Calculated properties

Al3PAs2 (space group Imm2, orthorhombic), (001) in-plane biaxial strain of -3% by r2SCAN => maximum first-shell bond length around phosphorus 2.364 Å, strain perpendicular to the (001) plane 2.800 %
VP4 (space group C2/c, monoclinic), (100) in-plane biaxial strain of -1.6% by r2SCAN => maximum first-shell bond length around phosphorus 2.402 Å, strain perpendicular to the (100) plane 0.760 %
Ga4AlP4Sb (space group Imm2), -3% biaxial strain in the (001) plane by HSE06 => maximum first-shell bond length around phosphorus 2.370 Å, strain perpendicular to the (001) plane 2.587 %
OsSi4P4 (space group P1, triclinic), uniaxial [010] strain of +3% by r2SCAN => maximum first-shell bond length around phosphorus 2.496 Å, mean transverse normal strain -0.635 %
PNO (space group I212121, orthorhombic), uniaxial [100] strain of +1.6% by r2SCAN => maximum first-shell bond length around phosphorus 1.598 Å, mean transverse normal strain -0.050 %
Ga2BP3 (space group Cmc21, orthorhombic), uniaxial [010] strain of +1.5% by r2SCAN => maximum first-shell bond length around phosphorus 2.054 Å, mean transverse normal strain -0.252 %
Ga3Al2N4P (space group Cm), -1% biaxial strain in the (010) plane by r2SCAN => maximum first-shell bond length around phosphorus 2.260 Å, strain perpendicular to the (010) plane 0.538 %
Ag2VPO6 (space group C2/m, monoclinic), external pressure of 4 GPa by r2SCAN => maximum first-shell bond length around phosphorus 1.541 Å, (V − V0)/V0 -4.838 %